DFT results

According to r2SCAN+rVV10, BaAuF (space group P4/nmm) has a crystallographic density Dx of 8.22 g/cm^3, a decomposition energy ΔEd (compound minus competing phases) of 112 meV atom⁻¹ and a cohesive energy of the solid of 4.69 eV atom⁻¹.
According to DFT (r2SCAN), PbTaS2 (space group P63/mmc) has a crystallographic density Dx of 8.58 g/cm^3, a decomposition energy ΔEd (compound minus competing phases) of -19 meV atom⁻¹, a cohesive energy of the solid of 5.18 eV atom⁻¹ and a DOS at EF of 0.30 per eV per atom.
According to DFT (r2SCAN), Na2MnTe2 (space group P3m1) has a crystallographic density Dx of 3.96 g/cm^3 and a cohesive energy of the solid of 2.84 eV atom⁻¹.
According to DFT (r2SCAN), lutetium tantalate (space group I41/amd) has a crystallographic density Dx of 8.21 g/cm^3, a decomposition energy ΔEd (compound minus competing phases) of 159 meV atom⁻¹ and a cohesive energy of the solid of 7.27 eV atom⁻¹. Experiment gives LuTaO4 (phase not stated) a density of 9.75 g/cm³.